Calculated properties

* OH-terminated amorphous HfO2 (6.7 OH nm⁻²), reaction O-H* + HfCp(NMe2)3 → O-Hf(C5H5)(NMe2)2* + HNMe2 (HfCp(NMe2)3 = (cyclopentadienyl)tris(dimethylamido)hafnium) at a full inhibitor layer of butyl(dimethylamino)dimethylsilane (bound by SiMe2(nBu)(NMe2) + H* → SiC6H15* + C2H7N; 2.5 per nm²), less one molecule per cell,, 1.19 nm² supercell, gas pressure 10 Pa: transition-state theory on r2SCAN+rVV10 (remark: not checked against measurements; one patch of a glass that a learned potential made; with estimated vibrations) Arrhenius activation energy of the reaction from the adsorbed state (250 °C) 0.90 eV, log10 of the prefactor of the reaction from the adsorbed state in s⁻¹ (250 °C) 9.4, log10 of the rate constant of the reaction from the adsorbed state in s⁻¹ (250 °C) 0.7, log10 of the reverse rate constant in s⁻¹ (250 °C) 8.4, log10 of the reaction probability per collision (250 °C) -10.3
* OH-terminated α-cristobalite SiO2(101) bearing 4.9 single Si–OH groups per square nanometer, surface O atom (bonded to Si, and to Mo of the adsorbate; 0.3 Å below the adsorbate-free surface's top heavy atom) beside the adsorbed product of the step O-MoCl4* + MeOH → O-MoCl3(OMe)* + HCl (earlier: MoCl5 binds at O-H and loses Cl as HCl), adsorption density 0.61 nm⁻²: r2SCAN+rVV10 (remark: the product may have lower forms) bond length O-Si 1.65 Å, bond length O-Mo (to the adsorbate) 1.87 Å
* a-InGaZnO (In:Ga:Zn = 1:3:2), O atom (neighbours Ga at 1.85 Å (which has 4 O), Zn at 1.90 Å (4 O), Zn at 1.92 Å (4 O), In at 2.63 Å (4 O); 3.37 Å from the defect) at an O vacancy holding one H (charge -1; as H on metal; the missing O was bonded to 2 In and 1 Ga; nearest metals In at 1.4 Å, In at 1.8 Å, Ga at 2.3 Å, Zn at 3.4 Å and Zn at 3.4 Å): r2SCAN ΔSCF (remark: not checked against measurements; a learned potential made the glass; metals trap two of the electrons, and in HSE06 such forms are almost never as stable as charge +1; without the cell's charged background, about 0.2 eV higher per unit of positive charge) core-level O 1s binding-energy shift (relative to its element's mean in the defect-free film) -0.08 eV
* amorphous phase of InGaZnO4 (3 K/ps quench), O atom (bonded to 2 Ga and 1 Zn at 1.87 to 1.92 Å), no defects, quench #4: r2SCAN with semicore states (remark: such values missed their lab check; a learned potential made the glass) quadrupole coupling C_Q of ¹⁷O 5.57 MHz
* Ir(C2H4)2Cp adsorbed on Ir(211): RPBE//rev-vdW-DF2 (remark: the same calculation in rev-vdW-DF2 missed its lab check; some starts fell apart, so it may be short-lived) formation energy (against Ir(C2H4)2Cp(g)) -0.91 eV, formation energy (against Ir(s), CH4(g) and H2(g)) 10.78 eV
* Ru (0001), bare, full inhibitor layer of benzenethiol (bound by PhSH → C6H5* + S* + ½ H2), 1.9 molecules per nm² in a 1.57 nm² surface cell: r2SCAN+rVV10 (remark: the first product reacted further; this form may be reached only by further steps) work function 4.12 eV
* Mo–Br bond scission of MoBr* to Mo* + Br* over the Si termination of Mo5Si3(110): optB88-vdW//rev-vdW-DF2 (remark: the same calculation in rev-vdW-DF2 missed its lab check; the barrier may be too low, as DFT didn't follow the whole path) activation barrier from the adsorbed reactant 1.32 eV
* wurtzite polymorph of AlN, (0001)-oriented film, +3% biaxial strain: r2SCAN+rVV10 (remark: not checked against measurements) longitudinal sound speed along c at open circuit 10.47 km/s
* Cu2O(100) with 5.6 bridging OH per nm² (a model of copper's native oxide), reaction C4H12NOSi* + H2 → C4H13NOSi + H* at a full inhibitor layer of bis(dimethylamino)dimethylsilane (bound by SiMe2(NMe2)2 + H* → SiC4H12N* + C2H7N; 1.4 per nm²), 1.43 nm² cell: rev-vdW-DF2//r2SCAN+rVV10 (remark: r2SCAN+rVV10 missed its lab check on layers' densities and losses) activation barrier (from the adsorbed state) 0.92 eV, transition-state energy (relative to the separated reactants) 0.89 eV, reaction energy (from the separated reactants to the adsorbed products) 0.75 eV, reaction energy (from the separated reactants to the separated products) 0.79 eV, desorption energy of the gaseous product 0.04 eV
* bare Mo(110), reaction MoOCl4 → MoCl4* + O*, 1.12 nm² cell: RPBE//r2SCAN+rVV10 (remark: r2SCAN+rVV10 missed its lab check on barriers; a higher saddle may lie on the way; a structure isn't fully relaxed; an unconfirmed saddle) transition-state energy (relative to the separated reactants) -3.51 eV
* pristine TiN(100), butylphosphonic acid adsorbed, surface cell area 1.16 nm²: optB88-vdW//r2SCAN+rVV10 (remark: not checked against measurements; the adsorbed molecule has all but reacted) molecular adsorption energy (negative if bound) -1.58 eV
* amorphous In2O3, In atom (bonded to 5 O; 3.97 Å from the defect) at interstitial H (charge -1; as a hydroxyl; nearest metals In at 2.6 Å, In at 2.7 Å, In at 2.7 Å, In at 2.8 Å and In at 2.9 Å): r²SCAN (remark: not checked against measurements; a learned potential made the glass; it may ionize in a larger cell; metals trap two of the electrons, and in HSE06 such forms are almost never as stable as charge +1; without the cell's charged background, about 0.2 eV higher per unit of positive charge; with the core hole its sign may differ) initial-state In 1s binding-energy shift (relative to its element's mean in the defect-free film) 0.25 eV, initial-state In 1s binding-energy shift (relative to the same atom without the defect) -0.01 eV
* isolated neutral Xe–Lu diatomic system, lowest electronic state found, head-on collision, vs. center-of-mass energy: scalar-relativistic Hartree-Fock (remark: not checked against measurements) distance of closest approach (at 1 eV) 2.894 Å, distance of closest approach (at 3 eV) 2.431 Å, distance of closest approach (at 10 eV) 2.016 Å, distance of closest approach (at 30 eV) 1.667 Å, distance of closest approach (at 100 eV) 1.300 Å, distance of closest approach (at 300 eV) 1.008 Å
* gaseous Al(C5Me5)Me2, name: dimethyl(pentamethylcyclopentadienyl)aluminium: binary-encounter-Bethe (BEB) theory on Hartree-Fock orbitals with an ωB97M-V threshold (remark: not checked against measurements) total electron-impact ionization cross section at 8 eV 0.187 Å², total electron-impact ionization cross section at 10 eV 1.03 Å², total electron-impact ionization cross section at 12 eV 2.19 Å², total electron-impact ionization cross section at 15 eV 4.75 Å², total electron-impact ionization cross section at 20 eV 11.9 Å², total electron-impact ionization cross section at 30 eV 22.3 Å²
* Si(100)-(2×1), with one Cl on each dimer atom, C atom (in CH3; bonded to 3 H, and to Si of the surface) of reacted AlMe3 (split into C2H6AlCl (with Cl from the slab, with no bond to the surface) and CH3 (on Si)), coverage 0.85 per nm²: r2SCAN+rVV10 (remark: other products may be lower) bond length C-H 1.09 Å, bond length C-Si (to the surface) 1.88 Å, height above the adsorbate-free surface's top heavy atom -0.1 Å
* polar orthorhombic (Pca21) HfO2 with Si on 6.25% of the cation sites, (111) film at 0% biaxial strain, one quasi-random Hf30Si2O64 cell, lowest unconstrained path found for polarization reversal in 32 formula units: HSE06 on r2SCAN+rVV10 geometries (remark: not checked against measurements) switching barrier 15.7 meV per formula unit
* 6-atom Ag cluster on clean beta-phase Si3N4(0001), without surface reaction: r2SCAN+rVV10 (remark: this method missed its lab check; the surface is metastable, as it has a lower form; the flat form isn't level) energy of the heaped or upright form less the flat-lying form 0.14 eV
* pseudomorphic rhodium on osmium (0001): r2SCAN+rVV10 biaxial misfit strain (positive if stretched) (against its own fcc (111)) 1.9 %
* Y-doped wurtzite GaN with Y on 50% of cation sites, σ = 0, monodomain, single SQS configuration, Ga24Y24N48: r²SCAN (remark: not checked against measurements) elastic constant C11 175 GPa, elastic constant C12 114 GPa, elastic constant C13 113 GPa, elastic constant C33 162 GPa, elastic constant C44 65 GPa
* HfF4(100), reaction Hf(NMe2)2* + 2 F* → Hf vacancy + HfF2(NMe2)2(g) at a top Hf atom (originally bonded to 6 F), 1.52 nm² cell: r2SCAN+rVV10 (remark: not checked against measurements; a state may be metastable) desorption energy of the etch product 4.23 eV
* a-InZnO (In:Zn = 1:3), Zn atom (bonded to 5 O at 2.04 to 2.17 Å), no defects, quench #3: HSE06 on r2SCAN geometries (remark: such values missed their lab check; a learned potential made the glass) quadrupole coupling C_Q of ⁶⁷Zn 15.2 MHz
* polar orthorhombic (Pca2_1) ZrO2, Al on 6.25% of cation sites, Ce on 3.12% of cation sites, compensating O vacancies on 1.56% of O sites, 0 GPa, Zr29Al2CeO63 quasirandom supercell, single configuration, single domain, 1-axis on the long axis, 3-axis on the polarization vector as defined from cubic fluorite: GGA-PBEsol (remark: not checked against measurements) piezoelectric constant e33 -1.69 C/m², piezoelectric constant e31 -1.21 C/m², piezoelectric constant e32 -1.69 C/m², piezoelectric constant e15 -0.14 C/m², piezoelectric constant e24 0.85 C/m²
* an isolated pair of neutral K and Sb atoms, lowest electronic state found, head-on collision, by centre-of-mass energy: scalar-relativistic Hartree-Fock (remark: not checked against measurements) distance of closest approach (at 1000 eV) 0.603 Å, distance of closest approach (at 3000 eV) 0.4078 Å
* dissociative electron attachment to gas-phase RuF(OH) forming OH⁻ and RuF: B2GP-PLYP-D3(BJ)//ωB97X-D3(BJ) (remark: not checked against measurements) thermochemical threshold energy at 0 K 2.38 eV